Computed values

compound, system, method, remark, result
In0.5Ga0.5As(110) with an overlayer of Al2O3, "As atom (bonded to 2 Ga at 2.42 to 2.54 Å, 1 Al at 2.51 Å and 1 In at 2.62 Å; 1.5 Å from the defect's centre; 0.7 Å into the In0.5Ga0.5As from the interface) at an As dangling bond (backed by two Ga and one In) with added F (charge -2; 0.7 Å into the amorphous Al2O3 from the interface) in a stack", PBEsol ΔSCF on HSE06 geometries, atoms' shifts narrowly missed their lab check; one small model of the interface; the alloy is an ordered stand-in; the passivant doesn't stay bonded at the defect; the defect has rebonded away from its first site, core-level As 3d binding-energy shift (relative to the same atom without the defect) -1.01 eV; initial-state part of the As 3d shift (relative to the same atom without the defect) -0.90 eV; final-state (screening) part of the As 3d shift (relative to the same atom without the defect) -0.11 eV
gallium arsenide (GaAs), "complex formed by Be incorporated on the Ga sublattice and an As-on-Ga antisite, charge -1, atom: As with 1 Be at 2.29 Å and 3 Ga at 2.45 Å, 2.3 Å from the defect", PBEsol ΔSCF on r2SCAN geometries, such values missed their lab check; one k-point can split like atoms by about 0.3 eV, core-level As 3d binding-energy shift (relative to the perfect crystal) -0.39 eV